{"compound": "In4Ga3As7", "space_group": "Cm", "method": "DFT (LDA)", "calculated HOMO-LUMO gap [eV]": 0.025}
{"compound": "Bi3Sb3Se2Te7", "space_group": "Cm", "system": "P substituting for Se (next to 1 Bi and 2 Sb), 1 in 6", "method": "r2SCAN+D3(BJ)", "substitution energy [eV]": 1.29}